Crystal & Space group & Case & Theory & Remark & Result \\
\hline
wurtzite GaN co-doped with Mg (8.33% of cation sites) and Si (8.33% of cation sites) & - & σ = 0, monodomain, single SQS configuration, Ga40Mg4Si4N48 & DFT (PBEsol) & not checked against measurements & elastic constant C11 332 GPa; elastic constant C12 125 GPa; elastic constant C13 93 GPa; elastic constant C33 359 GPa; elastic constant C44 88 GPa \\
amorphous InGaZnO4 quenched at 3 K/ps & - & O atom (bonded to 1 In, 2 Ga and 1 Zn; 2.72 Å from the defect) at interstitial H (charge +1; as a hydroxyl; nearest metals Zn at 2.5 Å, In at 2.6 Å, Ga at 2.9 Å, Zn at 2.9 Å and Zn at 3.1 Å) & HSE06 on r2SCAN geometries & such values missed their lab check; a learned potential made the glass; includes a lasting rearrangement of the glass & quadrupole coupling C_Q of ¹⁷O -4.58 MHz \\
Pt5 Si1 Tl1 & P4/mmm, No. 123 & crystal structure from r2SCAN & LAK + Boltzmann transport with a constant mean free path & the same calculation in r2SCAN missed its lab check & ordinary weak-field Hall coefficient at 295 K (negative if electron-like) (field along a) 6.21 ×10⁻¹⁰ m³/C; ordinary weak-field Hall coefficient at 295 K (negative if electron-like) (field along c) 2.35 ×10⁻¹⁰ m³/C; ordinary weak-field Hall coefficient at 295 K (negative if electron-like) (averaged over directions) 4.92 ×10⁻¹⁰ m³/C \\
pristine Cu(110) & - & surface Cu atom (bonded to 11 Cu; 1.1 Å below the surface's top heavy atom; one of 12 alike) & r2SCAN+rVV10 & - & shortest bond length Cu-Cu 2.46 Å; longest bond length Cu-Cu 2.56 Å \\